Calculated properties

At the r²SCAN+U+V level, CrF2 (P21/c) (element: Cr) shows an average U value from linear response theory with r²SCAN of 5.83 eV and an average metal–ligand intersite Hubbard V from linear response (r2SCAN) of 1.39 eV.
According to r²SCAN+U+V, CdFeS2 (P-4m2) (element: Fe) has an average U value from linear response theory with r²SCAN of 5.94 eV and an average metal–ligand intersite Hubbard V from linear response (r2SCAN) of 0.35 eV.
At the r²SCAN+U+V level, Fe2OsAs6 (Pnnm) (element: Fe) shows an average U value from linear response theory with r²SCAN of 7.49 eV and an average metal–ligand intersite Hubbard V from linear response (r2SCAN) of 0.47 eV.
According to r²SCAN+U+V, CoMnS2 (Pmc21) (element: Co) has an average U value from linear response theory with r²SCAN of 5.72 eV and an average metal–ligand intersite Hubbard V from linear response (r2SCAN) of 0.31 eV.